Calculated properties

Within r²SCAN, cubic Laves phase Cr₂Ti is found to have a unit cell dimension a of 6.809 angstrom. In the lab, Cr2Ti (Fd-3m) shows a = 6.993 Å (C15).

Within r²SCAN, CaF₆Si in Fm3̄m is found to have a unit cell dimension a of 7.867 angstrom.